Calculated properties

a collision-limit estimate on ωB97M-V//PBE0-D3(BJ) with Lindemann falloff gives the gas-phase reaction IrCl3 → IrCl2 + Cl (remark: not checked against measurements; spin-orbit coupling is treated only roughly) a log k upper limit (base 10, k in s⁻¹) at 300 °C and 100 Pa N2 of -8.1. a collision-limit estimate on ωB97M(2)//PBE0-D3(BJ) with Lindemann falloff predicts that the gas-phase reaction Nb(CH3)3Cl2 → Nb(CH3)3Cl + Cl (remark: not checked against measurements) has a log k upper limit (base 10, k in s⁻¹) at 300 °C and 100 Pa N2 of -16.4. a collision-limit estimate on ωB97M-V//PBE0-D3(BJ) with Lindemann falloff predicts that the gas-phase reaction Sc(Me-amd)3 → Sc(Me-amd)2 + Me-amd (Me-amd: N,N'-dimethylacetamidinate) (remark: not checked against measurements) has a log k upper limit (base 10, k in s⁻¹) at 300 °C and 100 Pa N2 of -21.0.